Relaxed structures from a DFT study of an adatom of Ti on free-standing monolayer WSe2 (2H) under 2% biaxial compression

They can include metastable forms and reference structures, such as a clean host or a free molecule. Learned potentials proposed many of the starting structures, and made any amorphous part.

A slab (Se72TiW36, net moment 4 μB), relaxed in HSE06:
109
Lattice="19.3288 0 0 -9.6644 16.7392 0 0 0 19" pbc="T T F"
Se 9.665 1.86 6.849
Se 8.054 4.65 6.847
Se 11.275 4.65 6.847
Se 6.443 7.439 6.849
Se 9.664 7.439 6.847
Se 12.886 7.44 6.848
Se 0.001 1.851 6.864
Se 3.223 1.86 6.852
Se 6.442 1.861 6.852
Se 12.888 1.861 6.851
Se 16.107 1.86 6.851
Se -1.611 4.644 6.858
Se 1.611 4.643 6.859
Se 4.833 4.648 6.852
Se 14.496 4.648 6.851
Se -3.221 7.439 6.851
Se 0 7.435 6.854
Se 3.221 7.438 6.852
Se -4.833 10.231 6.851
Se -1.611 10.23 6.852
Se 1.611 10.229 6.852
Se 4.832 10.23 6.851
Se 8.055 10.23 6.851
Se 11.273 10.23 6.851
Se -6.449 13.022 6.858
Se -3.225 13.022 6.854
Se 0 13.02 6.852
Se 3.226 13.022 6.854
Se 6.449 13.022 6.859
Se 9.664 13.018 6.851
Se -8.061 15.813 6.864
Se -4.837 15.813 6.859
Se -1.611 15.809 6.851
Se 1.612 15.809 6.851
Se 4.839 15.813 6.859
Se 8.062 15.814 6.864
W 3.219 0.014 8.545
W 6.446 0.003 8.538
W 9.665 0 8.536
W 12.884 0.003 8.538
W 16.111 0.014 8.545
W 1.622 2.78 8.546
W 4.835 2.791 8.54
W 8.055 2.791 8.535
W 11.275 2.791 8.535
W 14.496 2.791 8.539
W 17.708 2.781 8.545
W 0 5.576 8.543
W 3.226 5.58 8.538
W 6.445 5.579 8.535
W 9.665 5.579 8.533
W 12.884 5.58 8.534
W 16.104 5.581 8.538
W -4.833 8.369 8.535
W -1.611 8.369 8.537
W 1.61 8.369 8.538
W 4.833 8.369 8.536
W 8.054 8.367 8.535
W 11.274 8.368 8.534
W -3.222 11.16 8.537
W 0 11.16 8.537
W 3.222 11.16 8.538
W 6.444 11.156 8.538
W 9.664 11.157 8.539
W 12.884 11.156 8.538
W -1.611 13.95 8.538
W 1.612 13.95 8.538
W 8.067 13.945 8.545
W 11.262 13.944 8.545
W -4.836 13.951 8.543
W 4.836 13.952 8.543
W 0 0 8.555
Se 3.23 1.864 10.242
Se 6.448 1.863 10.223
Se 9.665 1.861 10.221
Se 12.883 1.863 10.223
Se 16.1 1.865 10.241
Se -1.617 4.653 10.225
Se 1.616 4.653 10.226
Se 4.838 4.651 10.224
Se 8.056 4.651 10.22
Se 11.274 4.651 10.22
Se 14.492 4.652 10.223
Se -3.223 7.441 10.222
Se 0 7.44 10.224
Se 3.223 7.44 10.222
Se 6.444 7.439 10.221
Se 9.664 7.437 10.22
Se 12.884 7.439 10.221
Se -4.833 10.228 10.222
Se -1.611 10.23 10.223
Se 1.61 10.229 10.223
Se 4.832 10.227 10.222
Se 8.054 10.224 10.223
Se 11.274 10.224 10.223
Se -6.443 13.012 10.225
Se -3.222 13.02 10.224
Se 0 13.019 10.223
Se 3.222 13.019 10.224
Se 6.443 13.013 10.225
Se 9.664 13.01 10.241
Se -4.826 15.812 10.226
Se -1.609 15.81 10.222
Se 1.61 15.81 10.222
Se 4.827 15.813 10.225
Se 0 1.875 10.252
Se -8.039 15.8 10.251
Se 8.041 15.801 10.252
Ti 0.002 0 12.153

A slab (Se72TiW36, net moment 4 μB), relaxed in HSE06:
109
Lattice="19.3288 0 0 -9.6644 16.7392 0 0 0 19" pbc="T T F"
Se 0 1.859 6.751
Se 3.221 1.864 6.759
Se 6.444 1.86 6.759
Se 9.665 1.86 6.759
Se 12.888 1.864 6.759
Se 16.109 1.859 6.751
Se 1.614 4.647 6.759
Se 4.833 4.65 6.759
Se 11.275 4.65 6.76
Se 14.494 4.647 6.759
Se -1.611 4.653 6.754
Se 8.054 4.65 6.758
Se -3.222 7.437 6.761
Se 0 7.437 6.761
Se 3.222 7.44 6.758
Se 6.444 7.439 6.757
Se 9.664 7.439 6.757
Se 12.886 7.439 6.759
Se -4.832 10.229 6.76
Se -1.61 10.23 6.759
Se 1.611 10.23 6.76
Se 4.832 10.229 6.758
Se 8.054 10.229 6.759
Se 11.275 10.229 6.758
Se -6.444 13.02 6.76
Se -3.221 13.019 6.759
Se 0.001 13.019 6.759
Se 3.224 13.021 6.761
Se 6.448 13.018 6.758
Se 9.661 13.018 6.758
Se -8.05 15.807 6.754
Se -4.833 15.81 6.761
Se -1.61 15.809 6.76
Se 1.613 15.811 6.761
Se 4.831 15.808 6.754
Se 8.055 15.811 6.75
W 0.002 -0.001 8.437
W 3.219 0.004 8.444
W 6.443 0.001 8.445
W 9.665 0.001 8.445
W 12.89 0.004 8.445
W 16.107 -0.001 8.437
W -1.61 2.791 8.437
W 1.611 2.79 8.443
W 4.835 2.79 8.445
W 8.054 2.791 8.444
W 11.274 2.79 8.445
W 14.498 2.789 8.443
W 0.002 5.575 8.445
W 3.223 5.581 8.444
W 6.444 5.58 8.444
W 9.664 5.58 8.444
W 12.885 5.581 8.445
W 16.106 5.575 8.445
W -4.833 8.369 8.445
W -1.611 8.37 8.445
W 1.612 8.369 8.445
W 4.833 8.369 8.444
W 8.054 8.368 8.443
W 11.274 8.369 8.444
W -6.444 11.159 8.445
W -3.221 11.159 8.445
W 0 11.16 8.445
W 3.222 11.159 8.445
W 6.443 11.157 8.444
W 9.665 11.157 8.444
W -4.832 13.949 8.445
W -1.61 13.949 8.445
W 1.611 13.949 8.445
W 8.054 13.95 8.442
W 11.271 13.95 8.444
W 4.838 13.95 8.444
Se -0.02 1.848 10.138
Se 16.13 1.848 10.138
Se 3.224 1.863 10.132
Se 6.444 1.86 10.131
Se 9.664 1.86 10.131
Se 12.885 1.863 10.132
Se -1.61 4.649 10.133
Se 1.614 4.65 10.132
Se 14.493 4.65 10.132
Se 4.834 4.65 10.129
Se 8.054 4.651 10.13
Se 11.274 4.65 10.13
Se -3.222 7.437 10.129
Se 0.001 7.437 10.129
Se 3.223 7.44 10.13
Se 6.444 7.439 10.13
Se 9.663 7.439 10.13
Se 12.885 7.44 10.131
Se -4.832 10.229 10.13
Se -1.61 10.23 10.131
Se 1.611 10.229 10.13
Se 4.833 10.229 10.13
Se 8.054 10.228 10.129
Se 11.275 10.228 10.13
Se -6.445 13.02 10.129
Se -3.221 13.019 10.131
Se 0.001 13.019 10.131
Se 3.225 13.02 10.129
Se 6.445 13.016 10.131
Se 9.663 13.016 10.131
Se -8.054 15.809 10.133
Se -4.834 15.811 10.129
Se -1.61 15.809 10.13
Se 1.614 15.811 10.129
Se 4.834 15.809 10.133
Se 8.055 15.833 10.137
Ti 17.719 0.926 12.25

A slab (Se72TiW36, charge -1, net moment 5 μB), relaxed in r2SCAN+rVV10:
109
Lattice="19.3992 0 0 -9.6996 16.8002 0 0 0 19" pbc="T T F"
Se 3.23 1.865 7.002
Se 6.46 1.868 6.998
Se 9.7 1.867 6.991
Se 12.939 1.868 6.998
Se 16.17 1.865 7.002
Se -1.615 4.651 7.01
Se 1.615 4.651 7.01
Se 4.847 4.661 6.998
Se 8.082 4.666 6.988
Se 11.318 4.666 6.988
Se 14.552 4.661 6.998
Se -3.231 7.465 6.994
Se 0.001 7.458 7.001
Se 3.232 7.465 6.994
Se 6.466 7.467 6.991
Se 9.7 7.468 6.989
Se 12.934 7.467 6.991
Se -4.85 10.269 6.994
Se -1.616 10.267 6.994
Se 1.618 10.267 6.994
Se 4.851 10.27 6.994
Se 8.087 10.272 6.998
Se 11.313 10.272 6.998
Se -6.478 13.076 7.009
Se -3.24 13.072 7.001
Se 0.001 13.067 6.994
Se 3.242 13.072 7.001
Se 6.479 13.076 7.01
Se 9.7 13.072 7.003
Se -4.864 15.873 7.01
Se -1.619 15.867 6.994
Se 1.62 15.867 6.994
Se 4.865 15.873 7.01
Se 0.001 1.843 7.05
Se -8.103 15.879 7.05
Se 8.104 15.879 7.051
W 3.237 0.023 8.71
W 6.47 0.001 8.687
W 9.7 0 8.681
W 12.93 0.001 8.687
W 16.163 0.023 8.709
W 1.638 2.792 8.709
W 4.847 2.798 8.693
W 8.085 2.803 8.681
W 11.315 2.803 8.68
W 14.553 2.798 8.693
W 17.762 2.792 8.709
W -3.235 5.603 8.687
W 0 5.593 8.697
W 3.236 5.603 8.687
W 6.47 5.601 8.681
W 9.7 5.6 8.677
W 12.93 5.601 8.68
W -4.849 8.4 8.681
W -1.616 8.402 8.685
W 1.617 8.402 8.685
W 4.85 8.4 8.681
W 8.085 8.397 8.68
W 11.316 8.397 8.68
W -6.465 11.197 8.687
W -3.232 11.2 8.685
W 0.001 11.2 8.684
W 3.233 11.2 8.685
W 6.466 11.197 8.687
W 9.7 11.203 8.693
W -4.856 14.004 8.697
W -1.615 14 8.685
W 1.616 14 8.685
W 4.857 14.004 8.697
W 8.1 13.987 8.709
W 11.301 13.987 8.709
W 0 0.001 8.765
Se 3.244 1.873 10.417
Se 6.473 1.87 10.376
Se 9.7 1.869 10.369
Se 12.927 1.87 10.376
Se 16.156 1.873 10.417
Se -1.626 4.677 10.387
Se 1.627 4.677 10.387
Se 4.856 4.671 10.375
Se 8.085 4.668 10.369
Se 11.314 4.668 10.369
Se 14.544 4.671 10.375
Se -3.234 7.471 10.374
Se 0.001 7.469 10.375
Se 3.235 7.471 10.374
Se 6.468 7.466 10.37
Se 9.7 7.464 10.369
Se 12.932 7.466 10.369
Se -4.847 10.263 10.374
Se -1.615 10.267 10.375
Se 1.617 10.268 10.375
Se 4.848 10.264 10.374
Se 8.084 10.26 10.375
Se 11.317 10.26 10.375
Se -6.461 13.053 10.387
Se -3.231 13.066 10.376
Se 0.001 13.066 10.374
Se 3.232 13.066 10.376
Se 6.463 13.053 10.387
Se 9.7 13.055 10.415
Se -4.835 15.871 10.387
Se -1.612 15.867 10.374
Se 1.613 15.867 10.374
Se 4.836 15.871 10.387
Se 0 1.955 10.48
Se -8.008 15.824 10.477
Se 8.009 15.824 10.477
Ti 0 0 12.012

A slab (Se72TiW36, charge -1, net moment 3 μB), relaxed in r2SCAN+rVV10:
109
Lattice="19.3992 0 0 -9.6996 16.8002 0 0 0 19" pbc="T T F"
Se -0.001 1.857 6.906
Se 3.234 1.861 6.897
Se 6.467 1.869 6.887
Se 9.7 1.87 6.887
Se 12.932 1.861 6.896
Se 16.167 1.857 6.905
Se -1.616 4.655 6.891
Se 1.613 4.665 6.895
Se 4.855 4.666 6.889
Se 8.084 4.663 6.878
Se 11.312 4.666 6.888
Se 14.553 4.665 6.895
Se -3.233 7.47 6.891
Se 0.001 7.47 6.891
Se 3.234 7.469 6.892
Se 6.47 7.47 6.895
Se 9.696 7.47 6.895
Se 12.933 7.468 6.892
Se -4.851 10.27 6.894
Se -1.616 10.265 6.885
Se 1.619 10.27 6.894
Se 4.866 10.277 6.911
Se 8.083 10.258 6.881
Se 11.3 10.277 6.91
Se -6.476 13.071 6.907
Se -3.235 13.068 6.894
Se 0.002 13.068 6.894
Se 3.244 13.071 6.907
Se 6.483 13.082 6.931
Se 9.684 13.082 6.93
Se 8.084 15.843 6.915
Se -8.092 15.866 6.899
Se -4.85 15.87 6.898
Se -1.616 15.863 6.884
Se 1.618 15.869 6.898
Se 4.859 15.866 6.899
W 6.479 0.002 8.58
W 9.688 0.001 8.58
W 12.936 -0.002 8.589
W 1.624 2.8 8.585
W 4.853 2.8 8.58
W 8.083 2.805 8.578
W 11.313 2.801 8.58
W 14.543 2.8 8.585
W 17.783 2.796 8.592
W -3.223 5.6 8.582
W -0.009 5.599 8.582
W 3.236 5.6 8.58
W 6.479 5.593 8.579
W 9.688 5.593 8.579
W 12.929 5.6 8.579
W -4.85 8.401 8.582
W -1.616 8.405 8.581
W 1.618 8.401 8.582
W 4.849 8.394 8.584
W 8.083 8.403 8.589
W 11.318 8.394 8.584
W -6.467 11.203 8.592
W -3.225 11.195 8.583
W -0.007 11.195 8.583
W 3.233 11.203 8.592
W 6.51 11.187 8.6
W 9.658 11.187 8.599
W -8.08 14.02 8.603
W -4.849 14.003 8.586
W -1.617 14.002 8.581
W 1.617 14.003 8.586
W 4.848 14.019 8.603
W 8.083 14.013 8.64
W -6.47 16.798 8.589
W 6.467 16.786 8.602
W 9.7 16.785 8.602
Se 0.008 1.878 10.282
Se 3.241 1.869 10.273
Se 6.47 1.871 10.27
Se 9.697 1.872 10.27
Se 12.926 1.869 10.272
Se 16.158 1.878 10.282
Se -1.616 4.665 10.279
Se 1.616 4.67 10.269
Se 4.856 4.666 10.27
Se 8.084 4.661 10.278
Se 11.311 4.666 10.27
Se 14.55 4.67 10.268
Se -3.232 7.47 10.272
Se 0 7.47 10.272
Se 3.232 7.464 10.271
Se 6.467 7.461 10.273
Se 9.7 7.461 10.273
Se 12.935 7.464 10.27
Se 8.084 10.245 10.32
Se -4.844 10.265 10.276
Se -1.616 10.263 10.28
Se 1.611 10.264 10.277
Se 4.856 10.259 10.273
Se 11.311 10.259 10.273
Se -6.454 13.068 10.28
Se -3.23 13.068 10.271
Se -0.003 13.068 10.271
Se 3.222 13.068 10.281
Se 6.429 13.051 10.33
Se 9.738 13.05 10.33
Se -8.079 15.873 10.307
Se -4.841 15.872 10.273
Se -1.616 15.864 10.277
Se 1.608 15.872 10.273
Se 4.847 15.873 10.306
Se 8.083 15.907 10.338
Ti 8.082 13.998 12.122

A slab (Se72TiW36, charge -1, net moment 5 μB), relaxed in r2SCAN+rVV10:
109
Lattice="19.3992 0 0 -9.6996 16.8002 0 0 0 19" pbc="T T F"
Se 0.009 1.869 6.768
Se 3.228 1.866 6.79
Se 6.462 1.869 6.799
Se 9.701 1.867 6.8
Se 12.934 1.864 6.793
Se 16.157 1.866 6.777
Se -1.617 4.666 6.785
Se 1.618 4.663 6.793
Se 4.853 4.669 6.788
Se 8.08 4.666 6.798
Se 11.312 4.67 6.793
Se 14.544 4.664 6.796
Se -3.239 7.467 6.799
Se 0.002 7.465 6.799
Se 3.234 7.462 6.795
Se 6.463 7.464 6.794
Se 9.703 7.466 6.788
Se 12.928 7.464 6.794
Se -4.848 10.269 6.789
Se -1.619 10.266 6.798
Se 1.613 10.271 6.794
Se 4.848 10.265 6.798
Se 8.082 10.261 6.798
Se 11.314 10.264 6.796
Se -6.467 13.062 6.796
Se -3.237 13.065 6.794
Se 0.003 13.067 6.789
Se 3.23 13.063 6.795
Se 6.463 13.068 6.797
Se 9.698 13.065 6.797
Se -8.083 15.869 6.78
Se -4.852 15.867 6.799
Se -1.617 15.862 6.8
Se 1.615 15.866 6.798
Se 4.847 15.867 6.772
Se 8.08 15.863 6.783
W 0.005 0.011 8.465
W 3.223 0 8.483
W 6.464 0 8.486
W 9.7 0 8.487
W -1.609 2.791 8.463
W 1.616 2.797 8.48
W 4.842 2.809 8.485
W 8.083 2.801 8.486
W 11.319 2.804 8.486
W 14.545 2.799 8.482
W -0.001 5.593 8.482
W 3.24 5.592 8.485
W 6.464 5.602 8.486
W 9.698 5.609 8.486
W 12.928 5.599 8.485
W 16.165 5.593 8.482
W -1.617 8.399 8.485
W 1.62 8.403 8.486
W 4.848 8.398 8.486
W 8.087 8.389 8.486
W 11.314 8.397 8.486
W 14.541 8.408 8.486
W -6.461 11.191 8.486
W -3.236 11.201 8.486
W -0.002 11.209 8.486
W 3.23 11.197 8.486
W 6.464 11.198 8.485
W 9.7 11.198 8.485
W -8.085 14.008 8.482
W -4.853 13.999 8.485
W -1.613 13.989 8.487
W 1.616 13.997 8.486
W 4.845 14.016 8.483
W 8.083 13.997 8.481
W 3.247 16.792 8.484
W 6.453 16.798 8.466
Se -0.013 1.857 10.184
Se 3.227 1.864 10.179
Se 6.461 1.87 10.173
Se 9.701 1.868 10.173
Se 12.934 1.862 10.177
Se 16.179 1.853 10.176
Se -1.617 4.654 10.172
Se 1.615 4.663 10.174
Se 4.852 4.669 10.183
Se 8.08 4.667 10.175
Se 11.312 4.67 10.179
Se 14.547 4.666 10.173
Se -3.237 7.464 10.17
Se 0.001 7.462 10.169
Se 3.234 7.461 10.176
Se 6.463 7.464 10.178
Se 9.703 7.467 10.184
Se 12.928 7.463 10.178
Se -4.848 10.269 10.183
Se -1.619 10.265 10.174
Se 1.613 10.27 10.179
Se 4.849 10.265 10.174
Se 8.083 10.262 10.173
Se 11.314 10.264 10.175
Se -6.47 13.064 10.174
Se -3.238 13.065 10.178
Se 0.004 13.067 10.184
Se 3.232 13.066 10.176
Se 6.462 13.069 10.172
Se 9.7 13.066 10.171
Se -8.093 15.875 10.179
Se -4.855 15.868 10.171
Se -1.617 15.862 10.174
Se 1.618 15.866 10.173
Se 4.858 15.873 10.189
Se 8.079 15.887 10.168
Ti 17.777 0.927 12.232

A slab (Se72TiW36, charge -1, net moment 5 μB), relaxed in HSE06:
109
Lattice="19.3288 0 0 -9.6644 16.7392 0 0 0 19" pbc="T T F"
Se 3.216 1.857 7.004
Se 6.436 1.861 6.997
Se 9.665 1.86 6.989
Se 12.893 1.861 6.997
Se 16.113 1.857 7.004
Se -1.609 4.63 7.012
Se 1.609 4.63 7.012
Se 4.83 4.643 6.997
Se 8.053 4.649 6.986
Se 11.277 4.649 6.986
Se 14.499 4.643 6.997
Se -3.22 7.437 6.992
Se 0 7.429 6.998
Se 3.22 7.436 6.992
Se 6.443 7.44 6.989
Se 9.664 7.441 6.986
Se 12.886 7.44 6.989
Se -4.834 10.233 6.992
Se -1.611 10.229 6.991
Se 1.612 10.229 6.991
Se 4.834 10.233 6.992
Se 8.058 10.235 6.997
Se 11.27 10.235 6.997
Se -6.46 13.031 7.012
Se -3.231 13.025 6.998
Se 0 13.02 6.991
Se 3.231 13.025 6.999
Se 6.46 13.031 7.012
Se 9.664 13.025 7.004
Se -4.851 15.818 7.012
Se -1.614 15.81 6.992
Se 1.615 15.81 6.992
Se 4.851 15.818 7.012
Se 0 1.832 7.054
Se -8.079 15.824 7.054
Se 8.079 15.824 7.054
W 3.224 0.028 8.708
W 6.447 0.001 8.682
W 9.665 0 8.675
W 12.882 0.001 8.682
W 16.105 0.027 8.709
W 1.636 2.778 8.708
W 4.829 2.788 8.69
W 8.056 2.793 8.675
W 11.273 2.793 8.675
W 14.5 2.788 8.69
W 17.694 2.778 8.709
W -3.225 5.582 8.682
W 0 5.573 8.693
W 3.225 5.582 8.682
W 6.447 5.58 8.675
W 9.664 5.58 8.671
W 12.883 5.58 8.674
W -4.832 8.37 8.675
W -1.611 8.37 8.678
W 1.611 8.37 8.678
W 4.833 8.37 8.675
W 8.055 8.366 8.674
W 11.274 8.366 8.674
W -6.443 11.156 8.682
W -3.221 11.159 8.678
W 0 11.16 8.676
W 3.221 11.159 8.678
W 6.443 11.156 8.682
W 9.664 11.163 8.69
W -1.61 13.949 8.678
W 1.61 13.949 8.678
W 8.076 13.933 8.709
W 11.253 13.933 8.708
W -4.838 13.953 8.693
W 4.838 13.953 8.693
W 0 0.001 8.773
Se 3.235 1.867 10.415
Se 6.451 1.863 10.367
Se 9.665 1.861 10.359
Se 12.878 1.864 10.367
Se 16.095 1.867 10.415
Se -1.622 4.661 10.378
Se 1.622 4.66 10.378
Se 4.839 4.655 10.367
Se 8.056 4.651 10.36
Se 11.273 4.651 10.359
Se 14.49 4.655 10.367
Se -3.223 7.444 10.364
Se 0 7.443 10.366
Se 3.223 7.444 10.364
Se 6.444 7.439 10.359
Se 9.665 7.437 10.359
Se 12.885 7.439 10.359
Se -4.829 10.226 10.364
Se -1.61 10.23 10.363
Se 1.61 10.23 10.363
Se 4.83 10.226 10.364
Se 8.053 10.221 10.367
Se 11.276 10.221 10.367
Se -6.439 13.005 10.378
Se -3.219 13.018 10.366
Se 0 13.019 10.363
Se 3.219 13.018 10.366
Se 6.439 13.005 10.378
Se 9.665 13.004 10.414
Se -4.818 15.813 10.378
Se -1.606 15.809 10.364
Se 1.606 15.809 10.364
Se 4.818 15.814 10.378
Se 0 1.959 10.481
Se -7.97 15.761 10.478
Se 7.97 15.761 10.479
Ti 0.001 0.001 12.014

A slab (Se72TiW36, charge -2, net moment 2 μB), relaxed in r2SCAN+rVV10:
109
Lattice="19.3992 0 0 -9.6996 16.8002 0 0 0 19" pbc="T T F"
Se 3.235 1.865 6.885
Se 6.46 1.871 6.911
Se 9.702 1.871 6.905
Se 12.942 1.869 6.909
Se 16.17 1.866 6.896
Se -1.615 4.646 6.921
Se 1.619 4.646 6.924
Se 4.853 4.66 6.913
Se 8.089 4.669 6.89
Se 11.315 4.67 6.892
Se 14.552 4.661 6.913
Se -3.231 7.464 6.904
Se 0.003 7.461 6.911
Se 3.235 7.463 6.902
Se 6.469 7.467 6.893
Se 9.703 7.465 6.897
Se 12.934 7.465 6.889
Se -4.848 10.269 6.908
Se -1.612 10.268 6.895
Se 1.617 10.27 6.896
Se 4.854 10.27 6.909
Se 8.088 10.266 6.907
Se 11.314 10.268 6.91
Se -6.474 13.076 6.92
Se -3.237 13.072 6.9
Se 0.003 13.065 6.902
Se 3.241 13.07 6.896
Se 6.478 13.078 6.923
Se 9.703 13.081 6.921
Se -8.106 15.884 6.946
Se -4.865 15.876 6.928
Se -1.619 15.864 6.902
Se 1.623 15.865 6.905
Se 4.872 15.875 6.93
Se 8.111 15.882 6.94
Se 0.004 1.841 6.957
W 6.478 0.004 8.598
W 12.927 0.007 8.598
W 16.195 0.038 8.621
W 3.218 0.051 8.619
W 1.668 2.773 8.619
W 4.831 2.785 8.604
W 8.085 2.817 8.592
W 11.322 2.814 8.592
W 14.56 2.788 8.605
W 17.747 2.781 8.62
W -3.23 5.601 8.598
W -0.002 5.588 8.606
W 3.238 5.603 8.597
W 6.488 5.606 8.591
W 9.699 5.595 8.589
W 12.92 5.61 8.592
W -1.617 8.411 8.593
W 1.624 8.409 8.594
W 4.854 8.392 8.591
W 8.08 8.393 8.591
W 11.327 8.39 8.591
W 14.543 8.391 8.591
W -3.216 11.207 8.594
W -0.001 11.195 8.592
W 3.224 11.211 8.594
W 6.476 11.195 8.598
W 9.697 11.198 8.603
W 12.93 11.198 8.598
W -4.85 13.992 8.606
W -1.621 13.997 8.594
W 1.629 13.994 8.594
W 4.845 13.991 8.608
W 8.097 14.009 8.623
W 11.312 14.002 8.622
W -0.001 16.795 8.591
W 9.693 16.788 8.674
Se 6.472 1.873 10.285
Se 9.702 1.873 10.278
Se 12.929 1.871 10.288
Se 16.156 1.875 10.345
Se -1.626 4.671 10.295
Se 1.63 4.67 10.29
Se 4.861 4.67 10.283
Se 8.092 4.671 10.291
Se 11.312 4.672 10.289
Se 14.544 4.671 10.283
Se -3.234 7.47 10.283
Se 0.003 7.472 10.283
Se 3.238 7.469 10.284
Se 6.47 7.466 10.29
Se 9.703 7.461 10.283
Se 12.933 7.465 10.293
Se -4.844 10.264 10.279
Se -1.61 10.269 10.291
Se 1.615 10.27 10.29
Se 4.85 10.264 10.279
Se 8.084 10.255 10.288
Se 11.318 10.257 10.284
Se -6.456 13.052 10.299
Se -3.227 13.066 10.295
Se 0.003 13.064 10.285
Se 3.23 13.064 10.301
Se 6.46 13.054 10.297
Se 9.703 13.061 10.32
Se -4.838 15.874 10.288
Se -1.613 15.864 10.285
Se 1.616 15.865 10.282
Se 4.843 15.873 10.288
Se 0.005 1.923 10.363
Se 3.248 1.873 10.354
Se -8.037 15.845 10.358
Se 8.042 15.841 10.363
Ti 0.004 0.001 12.115

A slab (Se72TiW36, charge -2, net moment 2 μB), relaxed in r2SCAN+rVV10:
109
Lattice="19.3992 0 0 -9.6996 16.8002 0 0 0 19" pbc="T T F"
Se 4.842 4.662 7.148
Se 8.084 4.662 7.135
Se 11.325 4.662 7.148
Se 6.463 7.47 7.135
Se 9.704 7.47 7.135
Se 8.084 10.277 7.148
Se 3.214 1.858 7.203
Se 6.459 1.857 7.164
Se 9.708 1.857 7.164
Se 12.953 1.858 7.203
Se 1.599 4.653 7.204
Se 14.568 4.653 7.204
Se -3.221 7.442 7.194
Se -0.011 7.442 7.194
Se 3.221 7.465 7.164
Se 12.946 7.465 7.164
Se -4.846 10.269 7.179
Se -1.616 10.26 7.185
Se 1.614 10.269 7.179
Se 4.846 10.28 7.164
Se 11.322 10.28 7.164
Se -6.481 13.09 7.194
Se -3.238 13.07 7.185
Se 0.006 13.07 7.185
Se 3.249 13.09 7.193
Se 6.47 13.09 7.205
Se 9.697 13.09 7.205
Se -4.876 15.869 7.194
Se -1.616 15.863 7.179
Se 1.644 15.869 7.193
Se -0.01 1.859 7.281
Se 16.177 1.86 7.281
Se -1.616 4.571 7.309
Se -8.164 15.915 7.31
Se 4.932 15.915 7.309
Se 8.084 15.879 7.277
W 8.084 2.804 8.837
W 6.472 5.603 8.826
W 9.695 5.603 8.826
W 4.854 8.399 8.837
W 8.084 8.395 8.826
W 11.314 8.399 8.837
W 3.251 0.017 8.913
W 12.917 0.017 8.912
W 1.649 2.816 8.916
W 4.859 2.811 8.857
W 11.309 2.811 8.857
W 14.518 2.817 8.916
W 0.022 5.605 8.913
W 3.247 5.602 8.857
W 12.92 5.602 8.857
W 16.145 5.605 8.913
W -4.843 8.4 8.866
W -1.616 8.398 8.884
W 1.611 8.4 8.866
W -6.463 11.207 8.866
W -3.231 11.201 8.871
W -0.001 11.201 8.871
W 3.231 11.207 8.866
W 6.472 11.188 8.858
W 9.695 11.188 8.858
W -4.851 14.001 8.884
W -1.616 13.998 8.871
W 1.619 14.001 8.884
W 4.856 13.98 8.913
W 8.084 13.969 8.918
W 11.311 13.979 8.913
W -3.236 16.795 8.866
W 0.004 16.795 8.866
W 16.285 0.064 9.02
W 19.281 0.064 9.021
W 17.783 2.668 9.021
Se 6.481 1.877 10.538
Se 9.686 1.877 10.539
Se 4.876 4.682 10.539
Se 8.084 4.675 10.519
Se 11.291 4.682 10.539
Se 3.249 7.474 10.539
Se 6.474 7.463 10.519
Se 9.693 7.463 10.519
Se 12.918 7.474 10.539
Se 8.084 10.238 10.539
Se 4.852 10.25 10.539
Se 11.315 10.25 10.539
Se 3.295 1.883 10.591
Se 12.873 1.883 10.591
Se -1.616 4.661 10.601
Se 1.661 4.71 10.59
Se 14.506 4.71 10.59
Se -3.238 7.482 10.582
Se 0.006 7.482 10.582
Se -4.851 10.266 10.555
Se -1.616 10.272 10.565
Se 1.62 10.266 10.555
Se 6.451 13.008 10.59
Se 9.716 13.008 10.59
Se -6.455 13.055 10.583
Se -3.228 13.064 10.565
Se -0.004 13.064 10.565
Se 3.223 13.055 10.582
Se -8.087 15.87 10.6
Se -4.832 15.864 10.583
Se -1.616 15.87 10.555
Se 1.601 15.864 10.582
Se 4.855 15.871 10.6
Se 0.216 1.99 10.863
Se 15.952 1.99 10.861
Se 8.083 15.62 10.866
Ti 17.783 0.936 11.865
